Computed values

Crystal	Symmetry	Case	Theory	Remark	Result
FeI2	P-3m1	-4.5% biaxial strain in the (0001) plane	rev-vdW-DF2	-	theoretical band gap 0.00 eV
W2Mo2Se3Te5	P3m1, no. 156	(0001) biaxial strain, ε∥ = +1.6%, ε⊥ = 0	rev-vdW-DF2	-	mean distance to the nearest neighbour 2.670 Å; shortest distance from W to its first shell of neighbours 2.731 Å; longest distance from W to its first shell of neighbours 2.733 Å
ScTaInC	P63mc	-0.8% biaxial strain in the (0001) plane	PET-OMAD-S (machine-learned potential)	-	volume 16.1 Å³/atom
Au2GeS3	Cc	-	DFT (LDA)	-	theoretical smallest direct gap 0.243 eV
NbMoN2	P-6m2	at 5 GPa	DFT-PBEsol	-	theoretical band gap 0.00 eV
HfZrO4	P-4m2, no. 115	-1% [100] uniaxial strain	DFT-PBE	doubtful	hole mass (harmonic mean over directions) 1.253 m_e
rutile-type TaO2	-	-	DFT-PBE	-	density of states within about 0.2 eV of the Fermi level 0.401 states/eV per atom
Pb3SnO4	Pm, no. 6	(001)-plane biaxial strain: +1%	HSE06@PBE	-	theoretical smallest direct gap 2.452 eV